Within vdW-DF2, FePtPdCu (I-4m2) is found to have a density of states within about 0.4 eV of the Fermi level of 0.634 states/eV per atom, a spin polarisation near the Fermi level of -50.45 % and a largest spin moment on one atom of 3.032 μB. niobium disulfide (NbS2) (R-3m) was studied in r2SCAN+D3(BJ), where its lattice constant a equals 3.366 Å, its lattice constant c equals 18.06 Å, its density equals 4.413 g/cm³, its mean distance to the nearest neighbour equals 2.471 Å and its mean spacing of the layers equals 6.021 Å. In the lab, NbS2 (phase not stated) shows a density of 4.4 g/cm³. Mn2FeRuNi2Ga2 (P-4m2) was studied in HISS (remark: doubtful), where its energy of mixing from MnRuNiGa and MnFeNiGa in the F-43m structure equals -117.5 meV/atom. Within PET-OMAD-S (machine-learned potential), the neutral point defect V_Se (site 9 of 9) in Hf4TaSSe9 (P1) (30-atom cell, from the pure elements) (remark: doubtful: it includes the strain energy of another functional's geometry) is found to have a defect formation energy of 3.03 eV. Within DFT (LDA), the neutral point defect V_N (site 4 of 5) in Sc2GaAl2N5 (R3m) (40-atom cell, from the pure elements) (remark: doubtful: it includes the strain energy of another functional's geometry) is found to have a defect formation energy of 4.56 eV. The (0 1 0) facet of Hf3WC4 (C2/m) (4.8 Å film) was studied in DFT-HSE06 (remark: doubtful: it includes the strain energy of another functional's geometry), where its surface energy equals 3.59 J/m2. The point defect Zn_Cu in YCuO3 (Pbcm) (1 in 8) was studied in DFT-PBEsol, where its net spin moment of the cell equals 1 μB and its largest spin moment on one atom equals 0.167 μB. The (11-20) facet of AgIn3 (P-6m2) (8.1 Å film) was studied in SCAN+rVV10 (remark: doubtful: it includes the strain energy of another functional's geometry), where its surface energy equals 0.42 J/m2. The (0 1 0) facet of Fe3PdNi6 (P2_1/m) (8.1 Å film) was studied in DFT-r2SCAN, where its surface energy equals 1.97 J/m2. The (100) surface of MgZnO2 (Pmmn) (9.0 Å film) was studied in DFT-PBEsol, where its calculated band gap equals 0.87 eV. As measured, Mg0.5Zn0.5O (alloy) has a band gap of 4.5 eV (film, metastable solid solution). The neutral point defect H_i in Zn13Al2 (R-3m) (30-atom cell, Al-rich) was studied in DFT (LDA) (remark: doubtful: it includes the strain energy of another functional's geometry), where its defect formation energy equals 1.04 eV. Within evGW0@r2SCAN, the point defect Ba_Sr in Sr3ScRhO6 (R-3c) (1 in 12) is found to have a calculated widest gap near the Fermi level of 4.559 eV and a calculated gap between filled and empty levels of 4.559 eV. Within MS1, BaAgVTe3 (P2_1/m) (remark: doubtful: it includes the strain energy of another functional's geometry) is found to have an energy of formation of -0.87 eV/atom. Within HSEsol, the (1 1 0) facet of CaSn2S3 (I4/mmm) (11.4 Å film) is found to have a calculated smallest direct gap of 2.014 eV. CuFeBr2I2 (P1) was studied in DFT-PBEsol, where its largest spin moment on one atom equals 3.468 μB. The (10-11) facet of Ti2In2N (R-3m) (8.1 Å film) was studied in r2SCAN+rVV10, where its work function equals 3.62 eV. Within DFT-PBEsol, a (101)-oriented slab of BaRu2As2 (about 8 Å thick (on the ordered crystal's own axes), with P for the outermost As) is found to have a work function of 4.06 eV. Within MS-B86bl, Pt substituting for Mo in 2H-MoS2 (P63/mmc) (1 in 8) (remark: doubtful: it includes the strain energy of another functional's geometry) is found to have a substitution energy of 4.46 eV. Within vdW-DF-cx, the point defect Rh_Fe in K3NaFe2O8 (P-3m1) (1 in 6) is found to have a net spin moment of the cell of 11 μB and a largest spin moment on one atom of 1.287 μB. Within DFT-r2SCAN, the point defect Fe_Ti in L12 TiPt3 (1 in 8) is found to have a spin polarisation near the Fermi level of -18.85 %, a net spin moment of the cell of 4.647 μB and a largest spin moment on one atom of 3.619 μB. The neutral point defect In_Y in YCuIn5 (P4/mmm) (28-atom cell, from the pure elements) was studied in DFT-r2SCAN (remark: doubtful), where its defect formation energy equals 2.65 eV. Within DFT-PBEsol, KIrS2 (R-3m) is found to have a mean electron mass of 0.38 m_e. A 2D form of Mo4Te5Se2S was studied in DFT-PBEsol, where its energy of mixing from Mo2SeS3 and Mo2Te3Se as such sheets equals -0.180 meV/atom. Within DFT-r2SCAN, the (100) surface of RbAgH2Br4 (I222) (9.2 Å film) is found to have a surface energy of 0.24 J/m2.